## AuCu3Ca2As4 (P-4m2)
r2SCAN meta-GGA results
formation energy from the elements: -0.54 eV/atom

## HgAgTlTe2 (C2/m)
r2SCAN+rVV10 results
formation energy from the elements: -0.17 eV/atom

## Zn3Cu4Mg (P4/mmm)
r2SCAN meta-GGA results
formation energy from the elements: -0.10 eV/atom

## Mg2MnSbO6 (P21/m)
r2SCAN+U results
formation energy from the elements: -2.27 eV/atom

## KBrF (I4/mmm)
r2SCAN+rVV10 results
formation energy from the elements: -1.99 eV/atom

## Al11RuCa (C2/m)
r2SCAN meta-GGA results
formation energy from the elements: -0.25 eV/atom

## Ru4FeHf5 (P4/mmm)
r2SCAN meta-GGA results
formation energy from the elements: -0.72 eV/atom

## Rh2YP2 (P4/nmm)
r2SCAN meta-GGA results
formation energy from the elements: -1.19 eV/atom

## GaRh2CaP (I4mm)
r2SCAN meta-GGA results
formation energy from the elements: -1.02 eV/atom

## InPdSc (P-62m)
r2SCAN meta-GGA results
formation energy from the elements: -0.81 eV/atom

## CeLaGeI2 (P3m1)
r2SCAN+rVV10 results
formation energy from the elements: -1.43 eV/atom

## ZrTeSe4 (C2/m)
r2SCAN+rVV10 results
formation energy from the elements: -0.77 eV/atom